Calculated properties

With LDA, we obtain for Pd2NCl (space group P-4m2, tetragonal) (on the lattice of Pt2NCl) a c44 of 5.67 GPa, a Poisson's ratio (Hill) of 0.420, a longitudinal sound speed in the polycrystalline material of 4.598 km/s, a S-wave velocity of the polycrystalline material of 1.712 km/s and a Debye temperature (elastic) of 236.4 K. With GW (G0W0@PBE), we obtain for ordered Ge0.25Si0.75 (space group R3m, rhombohedral) (-1.5% biaxial strain in the (0001) plane) a computed E_g of 0.93 eV. Calculations on Zn2SSe (space group P-4m2) (-0.75% biaxial strain in the (110) plane) with GGA-PBE yield a computed min. direct gap of 1.482 eV. With GGA-PBE, we obtain for LiBiO3 (space group R-3) an electron band mass of 0.37 m₀. Calculations on ordered Ga0.375Al0.625N (space group P3m1, trigonal) (P3m1 order with 25% unlike pairs) with GGA-PBEsol yield a formation energy of -1.18 eV atom⁻¹. When Ge3N4 (rhombohedral, R-3) at ambient pressure is measured, the density is 5.25 g/cm³ (pycnometry). With GGA-PBEsol, we obtain for Ge3N4 (space group I-43d, cubic) (at 6 GPa) a cell length a of 6.739 Å, a density ρ of 5.945 g/cm³, a mean nearest-neighbor separation of 1.833 Å, a shortest bond length from Ge to its first coordination sphere of 1.833 Å, a longest Ge bond length in the first coordination shell of 1.833 Å and a volumetric strain of -2.998 %. With GGA-PBEsol, we obtain for La2Ti2O7 (space group Cmc21) (-1% biaxial strain in the (010) plane) (remark: without LO-TO splitting) a highest-frequency Γ mode without LO–TO splitting of 803 cm-1. With PBEsol0, we obtain for Hg4Se3S (space group P-43m) a computed E_g of 0.55 eV. With GGA-PBEsol, we obtain for GaScO3 (space group R3c, rhombohedral) (on the lattice of GaAlO3) a computed E_g of 5.28 eV. Calculations on ordered GeS1.75Se0.25 (space group P3m1, trigonal) (+3% biaxial strain in the (0001) plane) with MACE-MPA-0+D3(BJ) (machine-learned potential) yield an E_strained − E_unstrained of 19.74 meV/atom and an average of the two in-plane principal stresses (tension taken as positive) of 4.894 GPa. Calculations on cubic perovskite BaRuO3 with optB88-vdW yield a DOS within ~0.2 eV of E_F of 0.659 states/eV per atom, a spin polarization near the Fermi level of 1.21 % and a largest local spin magnetic moment μ_spin of 0.865 Bohr magnetons. Calculations on Pb3ZrTi2O9 (space group P4mm, tetragonal) (+2.25% biaxial strain in the (001) plane, other dimensions held) with GGA-PBE yield an electron band mass of 1.05 m₀.